Compound  Space group  Case  Functional  Remark  Result  measured
copper tin telluride Cu2SnTe3  Cc  -  DFT (LDA)  doubtful: it includes the strain energy of another functional's geometry  E_form 0.04 eV per atom  Cu2SnTe3 (phase not stated): formation enthalpy = -118.7 kJ/mol (298 K, EMF)
VNbO4  P-421m  -  DFT-PBEsol  -  volume 10.8 Å3/atom  -
gadolinium scandium oxide GdScO3  P2_1/m  (010) face, 7.7 Å thick layer  DFT-PBEsol  -  specific surface energy 1.11 J m-2  -
iron manganese sulfide FeMn2S4  Cm  point defect V_S^× (site 2 of 3), supercell of 28 atoms  DFT-HSE06  -  N(E) within ~0.4 eV of EF 0.174 states/eV per atom; spin polarization near the Fermi level -3.82 %; net spin magnetic moment per cell 2.098 μB; largest atomic spin magnetic moment 4.299 μB  -